Q: What does vdW-DF2 give for the H_i^× defect in HfNiAl5 intermetallic [P4/mmm, No. 123] (28-atom supercell, referenced to the pure elements) (remark: doubtful: it includes the strain energy of another functional's geometry)?
A: The ΔEf is 0.40 eV.

Task: estimate the DFT (LDA) result for a neutral C interstitial in MgLaSn [P63/mmc] (36-atom cell, from the pure elements) (remark: doubtful: it includes the strain energy of another functional's geometry).
Answer: ΔEf 2.19 eV

Q: What does DFT (LDA) give for the As_Sn^× defect in Y10Sn3As3 (yttrium tin arsenide) [P-62m, No. 189] (32-atom supercell, referenced to the pure elements) (remark: doubtful: it includes the strain energy of another functional's geometry)?
A: The ΔEf is -0.74 eV.

Task: estimate the r²SCAN+D3(BJ) result for the V_N^× defect in Ta5MoN6 (tantalum molybdenum nitride) [P-6, No. 174] (36-atom supercell, referenced to the pure elements).
Answer: ΔEf 2.76 eV

Q: What does BEEF-vdW give for the Se_Pt^× defect (site 1 of 3) in Pt5S4Se6 [P-3m1, No. 164] (45-atom supercell, referenced to the pure elements) (remark: doubtful: it includes the strain energy of another functional's geometry)?
A: The ΔEf is 1.63 eV.

Task: estimate the hybrid DFT (HSE06) result for the V_As^× defect in AlIn3As2Sb2 [Fmm2, No. 42] (32-atom supercell, referenced to the pure elements) (remark: doubtful: it includes the strain energy of another functional's geometry).
Answer: ΔEf 3.03 eV

Q: What does hybrid DFT (HSE06) give for a neutral Sr vacancy (site 2 of 2) in Sr8BiSb5 [I-4] (28-atom cell, from the pure elements) (remark: doubtful: it includes the strain energy of another functional's geometry)?
A: The ΔEf is 3.72 eV.

Q: What does DFT (PBEsol) give for the Mo_Al^× defect (next to 3 Al, 12 Co and 1 Mo) in NbMoCo8Al2 intermetallic [P3m1, No. 156] (36-atom supercell, referenced to the pure elements)?
A: The ΔEf is 0.53 eV.

Q: What does r²SCAN+rVV10+SOC give for the H_i^× defect in Pt4Au5 intermetallic [I4/mmm, No. 139] (27-site supercell, μ_Pt at the Pt-rich limit) (remark: doubtful: it includes the strain energy of another functional's geometry)?
A: The ΔEf is 0.29 eV.

Task: estimate the DFT (r2SCAN) result for the V_Al^× defect (next to 4 Al and 10 Mo) in Mo4Al3 intermetallic [I4/mmm, No. 139] (35-site supercell, μ_Al at the Al-rich limit).
Answer: ΔEf 3.43 eV

Q: What does DFT (r2SCAN) give for the Mn_Pd^× defect (site 1 of 5) in MgMnPd14 intermetallic [P4/mmm, No. 123] (32-atom supercell, referenced to the pure elements)?
A: The ΔEf is -1.40 eV.

Task: estimate the MACE-MPA-0 (machine-learned potential) result for the H_i^× defect in AgGeTaO5 [C2/c, No. 15] (32-atom supercell, referenced to the pure elements).
Answer: ΔEf -0.18 eV

Q: What does hybrid DFT (HSE06) give for the V_Mg^× defect (14-fold site) in Mg4PdAg2Sn intermetallic [R-3m, No. 166] (32-atom supercell, referenced to the pure elements) (remark: doubtful: it includes the strain energy of another functional's geometry)?
A: The ΔEf is 1.02 eV.

Q: What does PET-OMat-S (machine-learned potential) give for the V_S^× defect in Sc3Sb2S [P-3m1, No. 164] (24-atom supercell, referenced to the pure elements)?
A: The ΔEf is 4.22 eV.

Task: estimate the optB88-vdW result for the Ge_Sn^× defect in Sr2SnGe2 (strontium tin germanide) [P4/mbm, No. 127] (30-atom supercell, referenced to the pure elements) (remark: doubtful: it includes the strain energy of another functional's geometry).
Answer: ΔEf 0.27 eV

Q: What does DFT (r2SCAN) give for a neutral Sr vacancy in Sr2Cu4AsSb3 [P-4m2] (30-atom cell, from the pure elements)?
A: The ΔEf is 3.60 eV.

Q: What does DFT (PBEsol) give for the Ga_P^× defect (site 2 of 3) in Al2Ga2NP3 [P1, No. 1] (32-atom supercell, referenced to the pure elements)?
A: The ΔEf is 2.64 eV.

Q: What does rev-vdW-DF2 give for a neutral Rh-on-Pd antisite (site 1 of 3) in Ca4RhPd3 [P4/mmm] (32-atom cell, from the pure elements) (remark: doubtful: it includes the strain energy of another functional's geometry)?
A: The ΔEf is 1.13 eV.

Q: What does mBEEF give for the V_Zr^× defect in ZrTi2Al5 intermetallic [C2/m, No. 12] (32-atom supercell, referenced to the pure elements) (remark: doubtful: it includes the strain energy of another functional's geometry)?
A: The ΔEf is 2.97 eV.

Task: estimate the rVV10 result for the Hf_i^× defect in NbHf2S3Te3 [P3m1, No. 156] (36-atom supercell, referenced to the pure elements).
Answer: ΔEf -1.22 eV

Q: What does hybrid DFT (HSE06) give for the Ti_Pd^× defect in Ti6PdIn intermetallic [Pm-3, No. 200] (32-atom supercell, referenced to the pure elements) (remark: doubtful: it includes the strain energy of another functional's geometry)?
A: The ΔEf is 2.71 eV.

Q: What does hybrid DFT (HSE06) give for a neutral Ti-on-Zn antisite in Zn2TiO4 [Fd-3m] (28-atom cell, from the pure elements) (remark: doubtful: it includes the strain energy of another functional's geometry)?
A: The ΔEf is -1.74 eV.

Q: What does hybrid DFT (HSE06) give for the V_Ga^× defect in Ga2Al intermetallic [P4/mmm, No. 123] (54-site supercell, μ_Ga at the Ga-rich limit) (remark: doubtful: it includes the strain energy of another functional's geometry)?
A: The ΔEf is 0.34 eV.

Task: estimate the PET-OMat-S+D3(BJ) (machine-learned potential) result for the Xe_i^× defect in VS2N3Br2 [P-1, No. 2] (32-atom supercell, referenced to the pure elements).
Answer: ΔEf 1.26 eV